First-principles data

r²SCAN+rVV10 gives K2In2Te3 in Fmm2, #42 a total magnetic moment per atom of 0.0 μB/atom.